Simulation summary

RuCpEt(CO)2 adsorbed on TiN(111), with a full layer of NH in the places of the next N, molecularly adsorbed at 1.08 per nm²
functional: r2SCAN+rVV10
remark: not checked against measurements; an idealized termination
adsorption energy E_ads (negative = exothermic): -0.74 eV

gaseous Rh(MeCp)(CO), name: carbonyl(methylcyclopentadienyl)rhodium
functional: ωB97M-V without VV10//ωB97X-D3(BJ)
remark: a ground state's spin is unsure
dipole moment: 2.00 D

PtTe2 in P-3m1, r2SCAN structure
functional: r2SCAN + SOC + Boltzmann transport with a constant relaxation time
remark: the same calculation in r2SCAN missed its lab check on Hall coefficients for a constant mean free path; without dispersion, so weakly bound layers or chains may lie too far apart
ordinary RH (B ∥ a, B → 0, 295 K): -7.18 ×10⁻¹⁰ m³/C
RH (ordinary, B → 0, B ∥ c, T = 295 K, negative if electron-like): -6.07 ×10⁻¹⁰ m³/C
orientationally averaged weak-field ordinary Hall coefficient at 295 K: -6.81 ×10⁻¹⁰ m³/C

S segregant at the coincidence interface between Mo(110) and β-Si3N4(0001), interfacial solute density of one atom per 1.05 nm², 15:2 surface cells in coincidence at 19.5°, Si3N4 side strained by 3.6% and 1.5%
functional: r2SCAN
remark: not checked against measurements; an idealized interface, with no sites tried inside the Si3N4
min E_seg vs. substitutional solute in bulk Mo (E_seg < 0: segregation favored): -2.59 eV

porous OSG low-k dielectric (SiCOH) with Si:CH3 = 3:2 (represented by Si27C18O45H54), reaction Si-CH3 + HCl → Si-Cl + CH4 of one molecule with one Si-CH3 bond, product state for one representative 1.83 Å Si–C bond, attacked Si initially coordinated by 3 O and 1 C, leaving C by 3 H and 1 Si at 110°, 111° and 111° to that bond
functional: r2SCAN+rVV10
remark: the glass is a bond-switching model
distance between the attacked Si and the Cl of the molecule: 2.02 Å

bare W(110) slab, MoCl5 adsorbed on a full inhibitor layer of methanethiol (bound by MeSH → CH3S* + ½ H2; 8.1 per nm²), 1.48 nm² supercell
functional: rev-vdW-DF2//r2SCAN+rVV10
remark: not checked against measurements; the adsorbed precursor is ionized, so this holds only at about one per cell
non-dissociative adsorption energy (negative if bound): -1.86 eV

a shorted capacitor of polar (Pca21) Hf0.5Zr0.5O2 (001) between W(110) electrodes, 8 cation planes thick, ordered alloy, bcc W strained to fit the film, abrupt single-domain model, polarization counted from cubic fluorite, with 1/2 O removed and 1/2 N added for each outermost cation at its top interface, polarized away from the top interface
functional: PBEsol with a finer k-mesh on r2SCAN+rVV10 geometries
remark: the same calculation in HSE06 missed its lab check
electron barrier height for polarization directed away from the interface: 1.44 eV
electron barrier Φe at the interface with positive bound polarization charge: 1.64 eV
hole barrier Φh at the interface with negative bound polarization charge: 2.61 eV
hole barrier height for polarization directed toward the interface: 2.42 eV

1.56 at.% In-substituted Si (Fd-3m, impurity density 7.7×10²⁰ cm⁻³), regularly spaced neutral dopants, constrained to the pristine r2SCAN cell
functional: r2SCAN
mean linear eigenstrain of the cell: 0.304 %
fractional lattice constant change divided by dopant number density: 3.93 Å3

interstitial H in amorphous In-Ga-Zn oxide (In:Ga:Zn = 1:4:1), charge -1, with H bonded to Ga at 1.55 Å, and 2.64 Å from the nearest O
functional: r2SCAN
remark: a learned potential made the glass; this method's wavenumbers just missed their lab check
maximum harmonic vibrational wavenumber of H: 1925 cm^-1
Bader net charge on hydrogen: -0.40 e

clean Si0.75Ge0.25(001)-2×1, band of the Si-Si stretch of SiH bonded to two Cl and Si (mixed with the motion of the slab's own bonds; symmetric Si-Cl stretch of Cl bonded to Si; one mode per cell) at the reacting site after the step SiH2Cl2(g) → SiHCl2* + H* (at the two atoms of one dimer (bare Si and bare Si)), cell area 2.4 nm²
functional: r2SCAN+rVV10
remark: the product may have lower forms
vibrational frequency in the harmonic approximation: 448 cm^-1

gaseous Al(vinyl)Cl2⁺, doublet, cation of: dichloro(vinyl)aluminium
functional: ωB97X-D3(BJ)
Hirshfeld atomic charge of Al: 0.66 e
Hirshfeld charge on the vinyl group: 0.51 e
Hirshfeld charge on each Cl atom: -0.09 e
Hirshfeld Nα − Nβ for the Al atom: 0.07
spin population on the CH=CH2 group (Hirshfeld): 0.89
Hirshfeld spin on each Cl: 0.00

decomposition SiF2N(CH3)2* → SiFN(CH3)2* + F* over MnP-structured RhSi (011), Si termination, axes b < a < c
functional: r2SCAN+rVV10//rev-vdW-DF2
remark: not checked against measurements
reaction energy relative to isolated adsorbed species, without coadsorbate interactions: 0.00 eV

O at a subsurface interstitial site of Si-terminated tetragonal MoSi2(112), O areal density 1.2 nm⁻², energetically preferred site between 2.15 and 4.3 Å deep
functional: rev-vdW-DF2
smallest of the three oxygen vibration frequencies in the rigid-lattice approximation: 416 cm^-1
O vibrational frequency (second highest of three modes, frozen lattice): 479 cm^-1
highest of the three vibrational frequencies of O (host atoms fixed): 586 cm^-1

β-Ga2O3 in C2/m, Mg on Ga's site next to a vacancy of O, charge 0, spin 1/2, on the O site with 3 Ga at a mean 1.91 Å and the Ga site with 6 O at a mean 2.00 Å, about C1 symmetry, nucleus: Ga with 3 O at 1.84 to 1.87 Å, with the most spin
functional: r2SCAN on HSE06 geometries
remark: this charge is never the stable one
e²qQ/h for ⁶⁹Ga: 18.3 MHz
spin-up minus spin-down electron count in the atom's Voronoi cell: 0.464 electrons

amorphous Al2O3 surface with an OH density of 7.2 nm⁻², reaction O-H* + CoCp(CO)2 → O-Co(CO)2* + CpH (CoCp(CO)2 = dicarbonyl(cyclopentadienyl)cobalt), 1.11 nm² supercell, gas pressure 10 Pa
functional: transition-state theory on rev-vdW-DF2//r2SCAN+rVV10
remark: this method missed its lab check on sticking probabilities; includes a surface proton's move; one patch of a glass that a learned potential made; the slab has a lower form
log10 of the site-normalised net rate (s⁻¹) at 150 °C, parallel reactions not considered: -8.8
log10 of the site-normalised net rate (s⁻¹) at 250 °C, parallel reactions not considered: -7.3
log10 of the site-normalised net rate (s⁻¹) at 350 °C, parallel reactions not considered: -6.3
log10 of the site-normalised net rate (s⁻¹) at 450 °C, parallel reactions not considered: -5.6

a-In-Ga-O (cation ratio In:Ga = 3:1), O atom (neighbours Ga at 1.80 Å (which has 3 O), In at 2.20 Å (6 O), In at 2.22 Å (6 O); 2.91 Å from the defect) at an O vacancy (charge +1; the missing O was bonded to 1 In and 2 Ga; nearest metals Ga at 1.7 Å, In at 2.1 Å, Ga at 2.4 Å, Ga at 2.7 Å and Ga at 3.5 Å)
functional: r2SCAN
remark: a learned potential made the glass; this form is never the stable one in HSE06
s-orbital spin population in the atom's PAW sphere: 0.006 electrons
l = 1 projected spin population in the atom's PAW augmentation sphere: 0.106 electrons

otherwise hydrogen-covered silicon (110) face, gain peak (mostly the Si-H stretch of SiH bonded to three Si) in the infrared difference spectrum (after less before, reacting groups only, field normal to the surface, 20 cm-1 line width) of the step Si2H6(g) → SiH3* + SiH3* (at two bonded surface atoms (bare Ge and bare Ge)), cell area 1.3 nm²
functional: r2SCAN+rVV10
remark: not checked against measurements; this method's intensities are noisy on Si and Ge, and weak ones by twofold or more; the product may have lower forms
increase in IIR per cell, reported as one line of the same peak amplitude: 12 km/mol

bond-breaking step that turns adsorbed CH3O into adsorbed CH3 plus oxygen adatom on Si/Ti-terminated Ti5Si3(0001)
functional: RPBE//rev-vdW-DF2
remark: its magnetic state may differ from rev-vdW-DF2's; the program warned about an electronic state
ETS − EIS, with the adsorbed reactant as initial state: 0.97 eV

Ti2AlC in P63/mmc, B trapped at a vacancy of C
functional: r2SCAN
remark: not checked against measurements
common logarithm of the vacancy content per matrix atom that puts half of the B in B–vacancy complexes at 100 °C: -27.1
common logarithm of the vacancy content per matrix atom that puts half of the B in B–vacancy complexes at 400 °C: -14.9
common logarithm of the vacancy content per matrix atom that puts half of the B in B–vacancy complexes at 800 °C: -9.3

amorphous TiO2 surface with an OH density of 4.1 nm⁻², reaction O-H* + Ru(EtCp)2 → O-Ru(EtCp)* + EtCpH (Ru(EtCp)2 = bis(ethylcyclopentadienyl)ruthenium) at a full inhibitor layer of acetylacetone (enol) (bound by Hacac + OH* → C5H7O2* + H2O; 2.0 per nm²), less one molecule per cell,, 1.46 nm² supercell
functional: r2SCAN+rVV10
remark: one patch of a glass that a learned potential made
reacting H–C bond distance at the saddle point: 1.36 Å
reacting Ru–O bond distance at the saddle point: 2.14 Å
reacting O-H distance at the transition state, shortest of 3: 0.99 Å
transition-state O···H separation, maximum of 3 reacting pairs: 1.60 Å
reacting Ru-C distance at the transition state, shortest of 5: 2.31 Å
transition-state Ru···C separation, maximum of 5 reacting pairs: 3.43 Å

wurtzite GaN in #186, vacancy–F defect pair (V_Ga–F_N), charge +1, spin 1, about Cs symmetry, nucleus: N with 3 Ga at 1.87 to 1.88 Å, 3.41 Å from the atom with the most spin
functional: DD-PBE0 on HSE06 geometries
remark: the ground state is unsure
¹⁴N Fermi contact hyperfine constant: 10.9 MHz
dipolar hyperfine coupling T of ¹⁴N (A∥ = A_iso + 2T): 4.17 MHz
e²Qq/h (¹⁴N): -0.71 MHz
spin-up minus spin-down electron count in the atom's Voronoi cell: 0.175 electrons

unimolecular decomposition Ge(O)H⁻ → O⁻ + GeH in vacuum
functional: ωB97M-V//ωB97X-D3(BJ)
remark: not checked against measurements
dissociation energy at 0 K: 5.15 eV

amorphous 5:1:3 indium-gallium-zinc oxide, Zn atom (neighbours O at 1.92, 1.93 and 1.94 Å; nearest metal Zn at 2.89 Å; 2.0 Å from the defect) at an O vacancy (charge +1; the missing O was bonded to 2 In and 2 Zn; nearest metals Zn at 2.0 Å, Zn at 2.0 Å, In at 2.5 Å, In at 2.7 Å and Zn at 2.8 Å)
functional: HSE06 on r2SCAN geometries
remark: not checked against measurements; a learned potential made the glass; it may ionize in a larger cell; the isotropic part lacks core polarization; this form is never the stable one in HSE06
isotropic ⁶⁷Zn hyperfine coupling constant: 91.0 MHz
smallest-magnitude principal value of the ⁶⁷Zn hyperfine tensor: 83.0 MHz
⁶⁷Zn HFC tensor principal value of intermediate magnitude: 86.0 MHz
principal ⁶⁷Zn hyperfine coupling constant of largest magnitude: 103 MHz

interstitial H in a stack of amorphous SiO2 between Ru(0001) electrodes with 1.1 more O per nm², separation of 1.1 Å from the electrode's top atomic plane facing interface 1, areal concentration 10.5×10¹³ cm⁻²
functional: HSE06
remark: one site in one model; run without spin; only its sign was checked against measurements
ΔΦB,n (> 0 when the effective work function increases): 0.03 eV

amorphous InGaZnO4 quenched at 3 K/ps, H atom (neighbours Zn at 1.69 Å (which has 4 O), Ga at 2.10 Å (4 O); nearest O at 2.20 and 2.25 Å) with the most spin in its sphere at interstitial H (charge 0; as H on metal; nearest metals Zn at 1.7 Å, Ga at 2.1 Å, Zn at 2.8 Å, Ga at 3.2 Å and In at 3.4 Å)
functional: r2SCAN
remark: a learned potential made the glass; this form is never the stable one in HSE06
isotropic hyperfine constant A_iso of ¹H: 882 MHz
¹H hyperfine interaction along the principal axis of weakest coupling: 879 MHz
¹H hyperfine coupling tensor principal component (intermediate in magnitude): 882 MHz
largest-magnitude eigenvalue of the ¹H hyperfine matrix: 885 MHz

reaction C2H2* → 2 CH* on Ir(111) precovered with 7.8 CH per nm², surface cell area 1.03 nm²
functional: harmonic transition-state theory on RPBE//rev-vdW-DF2
remark: the barrier may be too high, as the path starts above the reactants' lowest state
decadic logarithm of the forward rate coefficient in s⁻¹ at 200 °C: 0.1
decadic logarithm of the forward rate coefficient in s⁻¹ at 300 °C: 2.4
decadic logarithm of the forward rate coefficient in s⁻¹ at 400 °C: 3.9
log₁₀(k_−1/s⁻¹), reverse step, per site with θ = 1 for each reacting adsorbate, T = 300 °C: 1.4

an isolated pair of neutral Mn and Pd atoms, lowest electronic state found, relative to the separate atoms
functional: scalar-relativistic MP2
remark: not checked against measurements; far from CCSD(T), as second order isn't enough
interaction energy at a separation of 1.4 Å: 16.24 eV

ZrPtAl in #190, structure optimized with r2SCAN
functional: HSE06 + Boltzmann transport with a constant mean free path
remark: the same calculation in r2SCAN missed its lab check; so anisotropic that a polycrystal's value can lie far from the mean
single-band carrier concentration at 295 K from the absolute value of the mean RH: 0.783 ×10²² cm⁻³
295 K Hall mobility per nm of MFP: 2.87 cm²/(V s)

wurtzite Al0.67Sc0.33N alloyed with Ga at 16.7% of the cation sites, (0001)-oriented film at +2% biaxial strain, single Al24Sc16Ga8N48 special quasirandom structure, lowest unconstrained polarization-switching path found for 48 formula units
functional: HSE06 on r2SCAN+rVV10 geometries
calculated VBM–CBM gap (at the transition state): 3.75 eV

aqueous cleavage of the B-O bond of B(OH)2-OSi(OH)3 (a cluster model of borosilicate glass) by HF with acetic acid, 3 additional explicit water molecules, 1 M preassociated etchant, associative pathway
functional: ωB97M-V/SMD//B3LYP-D4
remark: this method missed its lab check
ΔE(IM3, adduct) relative to separated reactants: -44.8 kJ mol⁻¹
electronic energy ΔE of transition state 4 (B–O bond rupture) referenced to the free reactants: -39.0 kJ mol⁻¹
electronic energy of the exit-channel complex relative to the separated-reactant asymptote: -54.5 kJ mol⁻¹

Nb-doped (10-12)[1-210] symmetric tilt GB in hcp Ru, area per solute atom of 0.69 nm²
functional: r2SCAN
remark: this method missed its lab check
min E_seg vs. substitutional solute in bulk Ru (E_seg < 0: segregation favored): -0.59 eV

TiBr* + H* → Ti* + HBr* on an Al-terminated Al3Ti(110) slab
functional: harmonic transition-state theory on rev-vdW-DF2
remark: this method missed its lab check on barriers; the saddle is mainly another motion than the bond's breaking
log₁₀(k_−1/s⁻¹), reverse step, per site with θ = 1 for each reacting adsorbate, T = 300 °C: 11.3